CuPt-ordered GaAlAs2 (space group R3m)
functional: r2SCAN, under hydrostatic pressure
hydrostatic bulk modulus: 74 GPa

Ag8Hg7CrSb8Se16 (space group P1)
functional: r2SCAN+rVV10, under hydrostatic pressure
hydrostatic bulk modulus: 19 GPa

BaMg6O(PO4)4 (space group R-3m)
functional: r2SCAN, under hydrostatic pressure
hydrostatic bulk modulus: 128 GPa

pectolite (NaCa2Si3O8(OH))
functional: r2SCAN, under hydrostatic pressure
hydrostatic bulk modulus: 91 GPa

CdIn2GeN4 (space group I-42m)
functional: r2SCAN, under hydrostatic pressure
hydrostatic bulk modulus: 150 GPa

magnesium gallium tin nitride MgGa2SnN4 (space group Pmn2_1)
functional: r2SCAN, under hydrostatic pressure
hydrostatic bulk modulus: 162 GPa